First-principles data

Crystal	Symmetry	Case	Theory	Remark	Result	measured
ZnTe	F-43m	-	DFT-PBEsol	-	highest zone-centre vibration of the computed cell 183.6 cm⁻¹	-
beta-BaZn2P2 (100) surface	-	4.0 Å film	r2SCAN+SOC	-	electron affinity 2.03 eV	-
ferroelectric LiNbO3 (11-20) surface	R3c, rhombohedral	5.2 Å film	DFT-PBE	-	ionization energy 6.74 eV	-
orthorhombic GaAlN2	Pmc21, orthorhombic	neutral aluminum monovacancy (V(Al)), 32-atom cell	DFT-PBE	-	net spin moment of the cell 3 μB; largest spin moment on one atom 0.553 μB	-
LiAg2Ge	Fm-3m	-	DFT-PBEsol	-	density of states within about 0.2 eV of the Fermi level 0.254 states/eV per atom; mean Fermi velocity 9.823 10⁵ m/s	-
tetragonal YSc2InN4	I-4m2, tetragonal	neutral yttrium monovacancy (V(Y)), 32-atom cell, from the pure elements	PET-OMat-S+D3(BJ) (machine-learned potential)	-	formation energy 9.14 eV	-
orthorhombic Pb6Zn2Se3Te5	Amm2, orthorhombic	-	DFT-PBEsol	-	volume 29.5 Å³/atom	-
trigonal CoNiCu (11-20) surface	P3m1, trigonal	6.2 Å film	DFT-PBEsol	-	density of states within about 0.2 eV of the Fermi level 1.136 states/eV per atom; spin polarisation near the Fermi level -69.81 %; largest spin moment on one atom 1.910 μB	-
orthorhombic TiGeO4 (100) surface	Cmmm, orthorhombic	9.6 Å film	DFT-r2SCAN	-	electron affinity 6.34 eV	-
monoclinic HfTiSe2Te2	Pm, monoclinic	ultrathin sheet, 2 layers	r2SCAN+D3(BJ)	-	mean distance to the nearest neighbour 2.655 Å; height between the outermost atoms 9.793 Å; mean spacing of the layers 6.485 Å	-
wurtzite ZnS (11-20) surface	P63mc, hexagonal	7.6 Å film	PBE+D4	-	electron affinity 3.38 eV	ZnS (zincblende, F-43m): electron affinity 3.9 eV
TaAsCl	R3m	sheet, 1 layer	DFT-PBE	doubtful	work function 4.92 eV	-
HfNbAlC	P-3m1	Zr substituting for Hf, 1 in 8	DFT-r2SCAN	-	density of states within about 0.4 eV of the Fermi level 0.329 states/eV per atom	-
monoclinic SnSiO4	P21, monoclinic	-	MACE-MPA-0 (machine-learned potential)	-	formation energy -2.21 eV/atom	-
tetragonal CoNiAl2	P4/mmm, tetragonal	-	DFT (LDA)	doubtful: it includes the strain energy of another functional's geometry	formation energy -0.62 eV/atom	-
NaLi3Nb4O12	R3	-	DFT-PBE	doubtful: it includes the strain energy of another functional's geometry	energy of mixing from LiNbO3 and NaNbO3 in the R3c structure 14.04 meV/atom	-